When a surface Si atom (bonded to 4 Ni and Si, and to C of the adsorbate; level with the adsorbate-free surface's top heavy atom) beside intact adsorbed COS on bare NiSi(010), in the setting Pnma, whose b is the shortest axis (coverage 0.89 per nm²) is calculated with r²SCAN ΔSCF on r²SCAN+rVV10 geometries (remark: its lab check passed, but had no case like this; the thin slab distorts; the surface is metastable, as it has a lower form), the Si 2p3/2 binding energy (referenced to the Fermi level, calibrated to one measured line) is 99.20 eV, the Si 2p3/2 chemical shift referenced to the substrate's own Si 2p3/2 line is -0.36 eV, the ΔBE_initial(Si 2p3/2) vs. substrate peak is -0.43 eV and the core-hole screening contribution to the Si 2p3/2 BE shift relative to the substrate signal is 0.07 eV. We ran RPBE on r²SCAN+rVV10 geometries on one Ag atom on free-standing monolayer 1H-MoS2 with one S vacancy in the upper face, at 4% biaxial tension (remark: the same calculation in r2SCAN+rVV10 missed its lab check) and found that its binding energy at the most stable site, relative to the free atom (positive = bound) is 1.87 eV, its E_TS (through-sheet penetration, free atom = 0) is 2.32 eV, its ΔE at the most stable site, relative to an adatom on the defect-free sheet is -1.78 eV and its saddle-point energy for permeation through the sheet, relative to an adatom on the pristine sheet is 2.41 eV. We ran rev-vdW-DF2 on an ordered monolayer of the carboxylic acid C9H18O2 (R-COOH → RCOO* + ½ H2, R = octyl) on bare Ru(0001) (5.29 molecules per nm², 1 per cell) and found that its number of gauche torsions along the tails, N_g is 0 per cell, its avg. no. of bonds to substrate is 2 per molecule and its mean d(O_mol–Ru_surf) is 2.10 Å. We ran r²SCAN ΔSCF on HSE06 geometries on an O atom (bonded to 1 H at 0.97 Å, 2 Zn at 2.05 to 2.15 Å and 1 In at 2.30 Å; bonded to the added H; 5.2 Å into the amorphous InGaZnO4 from the interface) at interstitial H (charge +1; 6.0 Å into the amorphous InGaZnO4 from the interface) in a stack of amorphous SiO2 on an amorphous InGaZnO4 substrate (remark: atoms' shifts narrowly missed their lab check; one small model of the interface) and found that its O 1s core-level shift relative to the same atom in the defect-free structure is 2.19 eV. We ran rev-vdW-DF2//r²SCAN+rVV10 on tetrakis(dimethylamido)hafnium adsorbed on a full inhibitor layer of acetic acid (bound by AcOH + OH* → C2H3O2* + H2O; 4.1 per nm²), less one molecule per cell, on a-TiO2 with a surface OH coverage of 4.1 per nm² (1.46 nm² of surface per supercell) (remark: not checked against measurements; one patch of a glass that a learned potential made) and found that its molecular adsorption energy (negative if bound) is -0.83 eV. When a superlattice of alternating rutile TiO2 and GeO2 layers in the (100) orientation (period of 7 + 1 cation planes, zero-stress cell, P2/m symmetry, axes of the ideal rutile cell, single domain, constant strain, T = 0 K) is calculated with r²SCAN+rVV10 with PBEsol's Born charges and ε∞ (remark: this method missed its lab check; undoped rutile TiO2 comes out much too soft), the min. principal dielectric constant (static) is 77.3, the intermediate principal value of the static permittivity tensor is 122 and the largest principal zero-frequency dielectric constant is 282. We ran r²SCAN+rVV10 on Ni_2 adsorbed on F-covered α-cristobalite SiO2(101) (4.9 F/nm²) (remark: this method missed its lab check; reactions weren't searched for, so a lower one may exist) and found that its energy of a surface-bond-breaking form relative to the ground-state intact form is -0.28 eV. When the gas-phase reaction Sc(acac)3 → Sc(CH3C(O)CHC(CH2)O)(acac) + Hacac (Hacac: acetylacetone (enol), acac: acetylacetonate) is calculated with transition-state theory on PBE0-D3(BJ)//ωB97M-V with Lindemann falloff (remark: the same calculation in ωB97M-V missed its lab check on main-group rates; the saddle lies below the separated products), the log k upper limit (base 10, k in s⁻¹) at 300 °C and 100 Pa N2 is -5.3. We ran RPBE on rescaled rev-vdW-DF2 geometries on one Cl atom filling a single Ni vacancy 1.4 Å beneath the Al-terminated (100) facet of NiAl (remark: the same calculation in rev-vdW-DF2 missed its lab check on pure metals; metastable, as the impurity lies over 1 eV lower away from the site) and found that its segregation energy ΔE_seg referenced to a like site 4.3 Å beneath the surface (negative values favour this site) is -0.35 eV. When the Σ7 (21-30)[0001] symmetric tilt grain boundary in hcp Hf is calculated with DFT (r2SCAN), the nearest-neighbor Hf-Hf distance (shortest) is 2.83 Å. We ran ωB97X-D3(BJ) on gaseous GeCl3⁻ (singlet, anion of: trichlorogermyl radical) and found that its ZPVE is 0.085 eV. We ran DFT (r2SCAN) on a stack of amorphous SiO2 on β-Ga2O3(-201) (interface index 2) (remark: one small model of the interface; the same calculation in HSE06 missed its lab check) and found that its valence band offset (VBM of β-Ga2O3 less that of amorphous SiO2) is 0.33 eV and its conduction band offset (CBM of amorphous SiO2 less that of β-Ga2O3) is 3.01 eV. When absorbed moisture (a single H2O, molecular or as two -OH groups) in amorphous indium-gallium-zinc oxide with a metal atom ratio of 1:1:2 (at a site beside a void where it rests at charge 0 as two hydroxyls, with O bonded to Zn at 1.94 Å, Zn at 2.00 Å, In at 2.35 Å, and O bonded to Zn at 2.05 Å, In at 2.21 Å) is calculated with HSE06 (relaxed in HSE06) (remark: a learned potential made the glass; not checked against measurements, and a related check on crystals missed; one site in one model; includes a lasting rearrangement of the glass), the energy of the hydroxyl pair with respect to the undissociated molecule is -0.97 eV. We ran ωB97M-V/SMD//B3LYP-D4 on the third activated complex of the reaction in which H3PO4 splits the germanium–oxygen bond of Ge(OH)F2-OGe(OH)3 (a cluster mimicking GeO2) in aqueous solution (3 further explicit waters, etchant at 1 mol/L, associative path; at this point: H transfer) and found that its WBI of the Ge–O bond to the leaving group is 0.51, its intrinsic atomic orbital partial charge on the central germanium atom is 1.78 e and its intrinsic atomic orbital (IAO) charge of the departing oxygen is -0.86 e. We ran hybrid DFT (HSE06) on an O vacancy near the interface of Hf0.5Zr0.5O2/SiO2 on Si(001) (4.7 Å into the amorphous Hf0.5Zr0.5O2 from interface 3, the second interface of SiO2 with Hf0.5Zr0.5O2, at a site bonded to 2 Hf + 1 Zr) (remark: one site in one model; a metastable level; the glass itself may hold the carrier; includes a wider rearrangement of the stack; not converged with the cell's size; this method missed its lab check; includes rebonding) and found that its ΔQ (+1/0) is 35.5 amu^½ Å. When AlMe3 adsorbed on 4H-SiC(0001), with one H on each top Si atom (non-dissociative adsorption, θ = 1.02 nm⁻²) is calculated with HSE06-D3//r²SCAN+rVV10 (remark: not checked against measurements; counts from the monomer, though the vapour can be largely dimers), the E_ad (negative values indicate attraction to the surface) is -0.52 eV. When a near-interface N dangling bond back-bonded to two Si and one Ga for Si3N4 on polar GaN faces (1.1 Å into the amorphous Si3N4 from interface 1, the Ga face, (0001), of GaN against Si3N4, total charge 0, reaction: N• + H2 → N-H + H) is calculated with HISS (remark: one path at one site in one model; the released atom ends up bonded, not free; an end point may not be fully relaxed; more than one step, with one saddle converged; the path dips below its end; the products have a lower arrangement; not checked against measurements), the reverse barrier is 1.24 eV. When an In atom (bonded to 6 O at 2.13 to 2.27 Å) in amorphous ternary oxide containing indium and zinc in a mole ratio of 2 to 1 (no defects, quench #2) is calculated with DFT (r2SCAN) (remark: such values missed their lab check, which had only other elements; a learned potential made the glass), the ¹¹⁵In NMR quadrupolar coupling parameter C_Q is 154 MHz and the quadrupole asymmetry parameter η is 0.87. When InP in F-43m (under a constant hydrostatic pressure of 8 GPa, in tension along [111], other stresses relaxed, stress and strain counted from the hydrostatic state) is calculated with DFT (r2SCAN), the tensile Cauchy stress σ at a strain of 1% is 1.22 GPa, the tensile Cauchy stress σ at a strain of 2.5% is 3.09 GPa, the tensile Cauchy stress σ at a strain of 5% is 6.28 GPa, the tensile Cauchy stress σ at a strain of 7.5% is 9.53 GPa, the tensile Cauchy stress σ at a strain of 10% is 12.7 GPa and the tensile Cauchy stress σ at a strain of 12.5% is 15.6 GPa. We ran transition-state theory on rev-vdW-DF2//r²SCAN+rVV10 on the reaction HfCl3* → HfCl2* + Cl* (further dissociation; following HfCl4 → HfCl3* + Cl*; the grafted Hf is bonded to two O of the surface) on clean (-111) facet of monoclinic ZrO2 (slab model with a 1.33 nm² lateral cell) (remark: not checked against measurements) and found that its common logarithm of the reaction rate constant over the barrier (s⁻¹) at T = 100 °C is 2.7, its common logarithm of the reaction rate constant over the barrier (s⁻¹) at T = 200 °C is 4.8, its common logarithm of the reaction rate constant over the barrier (s⁻¹) at T = 300 °C is 6.2 and its common logarithm of the reaction rate constant over the barrier (s⁻¹) at T = 400 °C is 7.2. We ran scalar-relativistic ωB97M-V on the Sr + Pb system (two neutral atoms in free space) (zero of energy at infinitely separated atoms, lowest electronic state obtained) (remark: not checked against measurements; lacks spin-orbit coupling, which matters here) and found that its interatomic potential at 1.1 Å is 187.8 eV, its interatomic potential at 1.2 Å is 126.6 eV, its interatomic potential at 1.3 Å is 86.91 eV, its interatomic potential at 1.4 Å is 60.32 eV, its interatomic potential at 1.5 Å is 42.17 eV and its interatomic potential at 1.6 Å is 29.60 eV. We ran DFT-PBEsol on aluminum at the Σ9 (221)[1-10] symmetric tilt grain boundary in fcc copper (one impurity atom per 0.77 nm²) (remark: the same calculation in r2SCAN missed its lab check) and found that its lowest segregation energy, referenced to a substitutional site in bulk Cu (negative values favour segregation) is -0.05 eV. When the reaction GeH4(g) → GeH3* + H* (dissociative adsorption; GeH3 goes to the Si atom and H to the As atom) at the two atoms of one dimer (bare Si and bare As) on 2×1 reconstruction of the clean Si(001) surface (slab model with a 2.36 nm² lateral cell) is calculated with HSE06-D3(BJ)//r²SCAN+rVV10 (remark: not checked against measurements; its electronic state is in doubt; other bonds change too; the product isn't quite the equation's), the E_rxn (product vs. separated reactants) is 0.08 eV. When the gas-phase reaction SnMe3I → SnMe3 + I is calculated with a collision-limit estimate on r²SCAN-D4//PBE0-D3(BJ) (remark: not checked against measurements), the log₁₀ of the upper-bound high-pressure-limit rate coefficient in s⁻¹ at 200 °C is -15.2, the log₁₀ of the upper-bound high-pressure-limit rate coefficient in s⁻¹ at 300 °C is -9.6 and the log₁₀ of the upper-bound high-pressure-limit rate coefficient in s⁻¹ at 400 °C is -5.8.